| Crystal | System | Functional | Remark | Result |
|---|---|---|---|---|
| the aqueous cleavage of the Si-Ge bond of SiH2(GeH3)-GeH3 (a cluster model of SiGe) by HF2⁻ with NH4⁺ | 3 further explicit waters, etchant at 1 mol/L, its parts already together, associative path | ωB97M-V/SMD//B3LYP-D4 | this method missed its lab check; no saddle was found, so a constrained structure stands in for it | Gibbs energy at 25 °C of the third activated complex (formation of the Si–F bond and transfer of hydrogen) taking the separated reactants as zero 85.8 kJ mol⁻¹ |
| H₂PO₄⁻-induced splitting of SiF₃-OSi(OH)₃ (SiO₂ model cluster) at its Si–O bond under aqueous conditions | with 3 extra explicit water molecules and 1 M etchant, via an associative route | r2SCAN-D4/SMD//B3LYP-D4 | this method missed its lab check; in ωB97M-V/SMD it lies below a neighboring minimum, so is no barrier from that side | free energy of the H-transfer transition state TS3 relative to the isolated reactants at 25 °C -22.0 kJ mol⁻¹ |
| aqueous cleavage of the Sn-O bond of Sn(OH)3-OSn(OH)2CH3 (a cluster model of a tin-oxo resist) by H2O2 (keeping its O-O bond) | microsolvated by 3 extra waters, 1 mol/L etchant, metal binds the entering ligand first | ωB97M-V/SMD//B3LYP-D4 | this method missed its lab check; in ωB97M-V/SMD it lies below a neighboring minimum, so is no barrier from that side; includes the metal's uptake of water; the metal may hold too few waters; forms with a further bridge, which can be much lower, were left out | relative Gibbs energy of TS3 (Sn-O scission, 25 °C, separated reactants = 0) -2.4 kJ mol⁻¹ |
| wet-etch step in which HBr in water breaks the Ga-P bond of the GaP cluster model GaCl₂(H₂O)-PH₂ | explicit solvation by 3 extra waters, 1 molar etchant in preassociated form, bond from metal to entering group formed first | r2SCAN-D4/SMD//B3LYP-D4 | this method missed its lab check; in ωB97M-V/SMD it lies below a neighboring minimum, so is no barrier from that side; includes the metal's uptake of water; the metal may hold too few waters | relative Gibbs energy of TS3 (Ga-P scission, 25 °C, separated reactants = 0) -7.3 kJ mol⁻¹ |
| aqueous-phase oxidation of Ga(OH)₂(H₂O)-PH₂ (a model cluster for GaP) with Br₂ at the Ga-P bond | extra explicit H2O: 3, etchant: 1 mol/L, reaction type: multistep oxidation | LC-ωPBE-D3(BJ)/SMD//B3LYP-D4 | this method missed its lab check; in ωB97M-V/SMD it lies below a neighboring minimum, so is no barrier from that side; the vibrations don't confirm a saddle; includes the metal's uptake of water; the metal may hold too few waters | Gibbs energy of the third transition state relative to the separated reactants (Ga-Br forms and P-Br breaks, 25 °C) -170.8 kJ/mol |
| the aqueous cleavage of the Si-Si bond of SiF3-Si(SiH3)3 (a cluster model of silicon) by OH⁻ | 3 further explicit waters, etchant at 1 mol/L, associative path | LC-ωPBE-D3(BJ)/SMD//B3LYP-D4 | this method missed its lab check; in ωB97M-V/SMD it lies below a neighboring minimum, so is no barrier from that side | free energy of the H-transfer transition state TS3 relative to the isolated reactants at 25 °C -23.4 kJ mol⁻¹ |
| wet-etch reaction in which NH₃ in water breaks the Si-Si bond of silicon modeled as a Si(SiH₃)F₂-SiH₃ cluster | with 3 extra explicit water molecules and 1 M etchant, via an associative route | LC-ωPBE-D3(BJ)/SMD//B3LYP-D4 | this method missed its lab check; in ωB97M-V/SMD it lies below a neighboring minimum, so is no barrier from that side | free energy of the third transition state (2 hydrogen transfers) relative to the isolated reactants at 25 °C 90.5 kJ mol⁻¹ |
| Si–C cleavage reaction of Si(OH)₃-CH₂SiH₃ (a cluster modeling SiC or SiCO) with HF in water | microsolvated by 3 additional H2O, c(etchant) = 1 mol/L, dissociative path | DLPNO-CCSD(T)/CBS//B3LYP-D4 plus ωB97M-V/SMD solvation | this method missed its lab check; no saddle was found, so a constrained structure stands in for it | ΔG‡(TS3) relative to separated reactants (Si–F formation + 3 H transfers, 25 °C) 148.9 kJ mol⁻¹ |
| wet-etch step in which H₃PO₄ in water breaks the Si-Ge bond of the SiGe cluster model Si(GeH₃)(OH)₂-GeH₃ | with 3 extra explicit water molecules and 1 M etchant, via an associative route | ωB97M-V/SMD//B3LYP-D4 | this method missed its lab check; in ωB97M-V/SMD it lies below a neighboring minimum, so is no barrier from that side | free energy of the H-transfer transition state TS3 relative to the isolated reactants at 25 °C 54.2 kJ mol⁻¹ |